With HSE06 on r2SCAN+rVV10 geometries, we obtain for vanadium-doped 2H-WSe$_{2}$ (P63/mmc) at a doping concentration of 2.0×10²¹ cm⁻³ (12.5% of W sites) (layered bulk, periodic dopants (q = 0), undoped r2SCAN+rVV10 cell, w/o SOC) (remark: not checked against measurements; the valence band edge is ill-defined) a ΔE on doping, lowest split VBM level (minority spin) of -0.604 eV, a VBM spectral weight in the lowest of its split levels (minority spin) of 26 %, a minority-spin VB edge shift (doped − undoped), second-lowest split level of 0.687 eV and a spectral weight of the second-lowest VBM-derived level (minority spin) of 73 %.

Calculations on the sulfur–vacancy complex (S$_{\mathrm{O}}$–v$_{\mathrm{O}}$) in anatase TiO$_{2}$ (in the most stable geometry along its diffusion pathway) with hybrid DFT (HSE06) (remark: a rival form or path lies close; not checked against measurements) yield a trace of the relaxation volume tensor for q = +2, E$_{F}$ at the VBM of 13.8 Å3 and a V$_{rel}$ (q = +2, E$_{F}$ = CBM) of 13.4 Å3.

With r2SCAN+rVV10, we obtain for the reaction Zn(hfac)2* → Zn vacancy + Zn(hfac)2(g) at a top Zn atom (originally bonded to 5 F) on ZnF2(101) (1.32 nm² cell) (remark: not checked against measurements; a state may be metastable; a structure isn't fully relaxed) an energy required for desorption of the etch product of 3.46 eV.

Calculations on Ti on Zn's site in zinc-blende ZnSe in F-43m (net spin 0 μB at charge +2 and 1 μB at charge +1) with DD-r2SCAN (remark: such values missed their lab check) yield an E$_{em}$ for electron capture at q = +2 (vertical, if radiative) of 1.94 eV, a vertical electron photoionization energy of the defect in charge state +1 of 2.74 eV, an E$_{em}$ for hole capture at q = +1 (vertical, if radiative) of 0.07 eV and a vertical absorption energy for exciting a valence band electron to the defect at charge +2 of 0.87 eV.

With r2SCAN+rVV10, we obtain for a surface W atom (bonded to O and 10 W, and to N of the adsorbate; 1.1 Å below the adsorbate-free surface's top heavy atom) beside the adsorbed product of the step NH3 → NH2* + H* (NH3 dissociates at a bond to H) on W(110)-(2×1)-O (θ = 1/2, 3-fold hollow sites) (0.88 nm⁻² coverage) (remark: the product may have lower forms) a bonded W–O distance of 2.08 angstrom, a minimum bond distance r$_{min}$(W–W) of 2.64 angstrom, a d$_{max}$(W–W) of 3.22 angstrom and a W–N bond length to the adsorbate of 2.13 angstrom.

With BEEF-vdW on rev-vdW-DF2 geometries, we obtain for an ordered monolayer of the carboxylic acid C12H25NO2 (R-COOH → RCOO* + H*, R = 11-aminoundecyl, H* on a surface anion) on bare (10$\bar{1}$0) surface of AlN (molecules packed at 2.59 per nm², 2 to a cell) (remark: this kind of calculation missed its lab check; such changes were mostly too negative) a Φ$_{coated}$ − Φ$_{uncoated}$ (step in E$_{vac}$ at zero band bending) of -1.34 eV.

Calculations on the insertion reaction SiCl(CH$_{3}$)$_{3}$ + GeH$_{2}$ → CH$_{3}$GeH$_{2}$SiCl(CH$_{3}$)CH$_{3}$ in the gas phase with transition-state theory with Eckart tunneling on CCSD(T)//ωB97X-D3(BJ) (remark: the same calculation in ωB97M-V missed its lab check on rates; may be far slower at low pressure; its basis overbinds saddles with such heavy atoms, so the barrier is probably too low) yield a log10 of the bimolecular rate constant in cm³/(molecule·s) at 100 °C (high-pressure limit) of -25.0, a log10 of the bimolecular rate constant in cm³/(molecule·s) at 200 °C (high-pressure limit) of -22.7, a log10 of the bimolecular rate constant in cm³/(molecule·s) at 300 °C (high-pressure limit) of -21.2 and a log10 of the bimolecular rate constant in cm³/(molecule·s) at 400 °C (high-pressure limit) of -20.1.

Calculations on the aqueous cleavage of the Si-N bond of SiF3-NHSi(CH3)3 (a cluster model of SiCN) by acid hydrolysis with H3O⁺ (3 further explicit waters, etchant at 1 mol/L, associative path) with PBE0-D3(BJ)/SMD//B3LYP-D4 (remark: this method missed its lab check; probably too high, as the hydronium must stay beside the bond; ωB97M-V's Si-N barriers are far below those from measured etch rates) yield a Gibbs free energy barrier at 25 °C (largest rise from the reactants or any preceding minimum, including off-path minima) of 52.0 kJ mol⁻¹ and a log10 k (Eyring, per bond, k in s⁻¹, 25 °C, 1 M etchant) of 3.7.

Calculations on the aqueous cleavage of the Si-N bond of Si(NH2)(OH)2-NHSiH3 (a cluster model of silicon nitride) by H2PO4⁻ (3 further explicit waters, etchant at 1 mol/L, associative path) with ωB97M-V/C-PCM//B3LYP-D4 (remark: this method missed its lab check) yield a reactant-complex free energy at 25 °C, referenced to the free reactants of 6.1 kJ mol⁻¹, a G(TS1) − G(separated reactants) for Si–O formation at 25 °C of 24.3 kJ mol⁻¹, a Gibbs energy change from the separated reactants to the first intermediate (adduct) at 25 °C of -28.7 kJ mol⁻¹, a Gibbs energy ΔG of transition state 2 (transfer of hydrogen) relative to the infinitely separated reactants at 25 °C of 13.6 kJ mol⁻¹, a relative free energy at 25 °C of the adduct formed as the second intermediate, with the sum of the isolated reactants set to zero of 6.9 kJ mol⁻¹ and a Gibbs free energy of TS3 (Si-N bond cleavage) relative to the separated reactants at 25 °C of 17.5 kJ mol⁻¹.

Calculations on CH$_{2}$CH$_{2}$OH on Ru(0001) with 1.3 cod nm⁻² preadsorbed (1.59 nm² cell, cod: 1,5-cyclooctadiene) with rev-vdW-DF2 yield a sum of net atomic Bader charges over the adsorbate of -0.33 e, a Δφ on adsorption of -0.26 eV and a highest harmonic wavenumber of the adsorbate of 3436 1/cm.

With r2SCAN on HSE06 geometries, we obtain for the carbon–magnesium complex (C$_{\mathrm{Si}}$–Mg$_{\mathrm{Si}}$) in beta-Si$_{3}$N$_{4}$ (charge -1, spin 1/2, about C1 symmetry, nucleus: N with 2 Si at 1.70 Å, with the most spin) (remark: in a test radical the isotropic part was over 25% off the all-electron value) a ¹⁴N Fermi contact hyperfine constant of 45.7 MHz and a ¹⁴N anisotropic hyperfine constant b (A∥ = a + 2b) of 31.3 MHz.

Calculations on an O atom (bonded to 3 Ga; 3.09 Å from the defect) at an O vacancy (charge +2; the missing O was bonded to 3 Ga; nearest metals Ga at 2.4 Å, Ga at 2.5 Å, Ga at 2.7 Å, Ga at 3.1 Å and Ga at 3.7 Å) in amorphous Ga2O3 with HSE06 on r2SCAN geometries (remark: such values missed their lab check; a learned potential made the glass; includes a lasting rearrangement of the glass) yield a ¹⁷O C_Q of 6.73 MHz.

With LAK on r2SCAN geometries, we obtain for an In atom (neighbours O at 2.07, 2.08, 2.09 and 2.31 Å; H at 1.83 Å; nearest metal In at 3.28 Å; 1.83 Å from the defect) at an O vacancy holding one H (charge -1; as H on metal; the missing O was bonded to 3 In and 1 Ga; nearest metals Ga at 1.7 Å, In at 2.0 Å, In at 2.4 Å, In at 2.7 Å and In at 2.9 Å) in amorphous In-Ga oxide (In:Ga = 1:1) (remark: such values missed their lab check, which had only other elements; a learned potential made the glass; the structure isn't a minimum in HSE06; it may ionize in a larger cell; metals trap two of the electrons, and in HSE06 such forms are almost never as stable as charge +1) a C_Q (e²qQ/h) of ¹¹⁵In of -193 MHz and an electric field gradient asymmetry parameter of 0.84.

With DFT (r2SCAN), we obtain for an O atom (bonded to 3 In and 1 Zn; 3.44 Å from the defect) at an O vacancy with one H 3.4 Å away (charge -1; as H on metal; the missing O was bonded to 3 In and 1 Zn; the metals nearest to the vacant site are In at 1.7 Å, Zn at 2.0 Å, Zn at 2.2 Å, Zn at 2.7 Å and Zn at 3.0 Å) in a-In-Zn-O (cation ratio In:Zn = 1:3) (remark: not checked against measurements; a learned potential made the glass; it may ionize in a larger cell; metals trap two of the electrons, and in HSE06 such forms are almost never as stable as charge +1; without the cell's charged background, about 0.2 eV higher per unit of positive charge; with the core hole its sign may differ) an O 1s binding energy shift without final-state effects, relative to the O average in the defect-free film of -0.19 eV and an initial-state chemical shift of the O 1s XPS binding energy from the same atom's defect-free value of -0.10 eV.

Calculations on P on Al's site in InAl7N8 in Cm (an ordered alloy, on the 2a site with 4 N neighbours at a mean 1.91 Å) with DD-RSH-CAM yield a d$_{min}$(P–N), q = -2 of 1.85 angstrom and a P displacement from the ideal lattice site, charge state -2 of 0.66 angstrom.

Calculations on EtOH adsorbed on bare rutile GeO2(110) (molecularly adsorbed at 0.93 per nm²) with r2SCAN+rVV10 (remark: depends on the slab's thickness) yield an E$_{slab}$+ads − E$_{slab}$ − E$_{ads}$,free of -1.86 eV.

With HISS, we obtain for an S vacancy with added N near the interface of amorphous HfO2 on monolayer MoS2 (1.5 Å into the monolayer MoS2 from interface 1) (remark: one site in one model; not checked against measurements) a nitrogen binding energy (positive when bound, relative to the free atom) for a charge-conserving reaction at q = +1 of 5.36 eV, a nitrogen binding energy (positive when bound, relative to the free atom) for a charge-conserving reaction at q = 0 of 5.41 eV, a binding energy (positive if bound) relative to a free N atom, Fermi level at the VBM of monolayer MoS$_{2}$ of 5.36 eV, an energy released on binding a free N atom, Fermi level at the middle of the monolayer MoS$_{2}$ band gap of 5.58 eV and a binding energy of N relative to the free atom (positive = bound), Fermi energy at the conduction band edge of monolayer MoS$_{2}$ of 5.45 eV.

Calculations on substitutional Ga on the Nb site at the 1/2⟨111⟩ 71° mixed dislocation in Nb in No. 229 (b = 1/2⟨111⟩, line direction ⟨111⟩, slip plane (110), defect spacing of 8.5 Å along the line) with RPBE on PBEsol geometries (remark: the same calculation in r2SCAN missed its lab check in other metals) yield a segregation energy to the dislocation, sign chosen so that positive means attraction of 0.41 eV.

Calculations on a Ga atom (neighbours O at 1.84, 1.86, 1.93, 2.08 and 2.09 Å; nearest metal Ga at 2.99 Å) in a-InGaZnO (In:Ga:Zn = 3:2:1) (pristine structure from quench run 8) with LAK ΔSCF on r2SCAN geometries (remark: not checked against measurements; a learned potential made the glass) yield a Ga 2p binding energy relative to the average for gallium in the defect-free film of -0.12 eV.

Calculations on an In atom (bonded to 5 O and 1 H; to 6 O without the defect; 2.07 Å from the defect) at an O vacancy holding one H (charge +1; as H on metal; the missing O was bonded to 4 In; nearest metals In at 2.0 Å, In at 2.2 Å, In at 2.4 Å, In at 2.6 Å and In at 3.3 Å) in amorphous In-Ga oxide (In:Ga = 3:1) with HSE06 on r2SCAN geometries (remark: such values missed their lab check, which had only other elements; a learned potential made the glass) yield a C_Q (e²qQ/h) of ¹¹⁵In of 187 MHz.

With rev-vdW-DF2, we obtain for Cl atom transfer from adsorbed AlH(CH$_{3}$)Cl to the Al-terminated Ni$_{2}$Al$_{3}$(10$\bar{1}$1) surface, leaving AlH(CH$_{3}$)* (remark: this method missed its lab check; an earlier saddle may be higher) an E$_{a}$ from the adsorbed reactant of 0.24 eV and a TS energy vs. gas-phase reactant of -2.06 eV.

With PBEsol ΔSCF on r2SCAN geometries, we obtain for an O atom (bonded to 2 Ta at 1.88 to 1.97 Å with an angle of 138°; 2.5 Å from the defect's centre; 4.1 Å into the amorphous Ta2O5 from the electrode's outer plane) at interstitial O (1.8 Å into the amorphous Ta2O5 from the electrode's outer plane) in a stack of amorphous Ta$_{2}$O$_{5}$ capacitor with TiN(001) electrodes and 5.2 excess O atoms per nm² (remark: atoms' shifts narrowly missed their lab check; one small model of the interface; includes a wider rearrangement of the stack; the oxide's binding energies are probably too high) an O 1s BE (vs. E$_{F}$, calibrated to one measured line) of 530.27 eV.

With DD-r2SCAN, we obtain for the hafnium–nitrogen complex (Hf$_{\mathrm{La}}$–N$_{\mathrm{O}}$) in hexagonal La$_{2}$O$_{3}$ in No. 164 (most favourable atomic arrangement for each defect charge) (remark: the supercell may bias an open shell's anisotropy; not checked against measurements) a dE_f/dε_∥ ((001) biaxial strain, tension positive, charge state +3, E$_{F}$ = E$_{VBM}$) of 13 meV/%, a dE_f/dε for uniaxial stress ∥ [100] (ε > 0 in tension, q = +3, E$_{F}$ = E$_{VBM}$, min. over orientations) of -16 meV/% and a max. dE_f/dε over orientations (uniaxial stress ∥ [100], tensile ε > 0, q = +3, E$_{F}$ = E$_{VBM}$) of 22 meV/%.

With r2SCAN ΔSCF, we obtain for the germanium–oxygen complex (Ge$_{\mathrm{C}}$–O$_{\mathrm{C}}$) in cubic diamond (C) (charge +2, atom: O with 3 C at 1.63 to 1.64 Å and 1 Ge at 1.82 Å, part of the defect) (remark: such values missed their lab check; one k-point can split like atoms by about 0.3 eV; less sure, as charge may have moved towards the hole) an O 1s XPS chemical shift vs. interstitial O (q = 0) of 4.41 eV and a final-state component of the O 1s CLS (vs. O_i with q = 0) of -1.97 eV.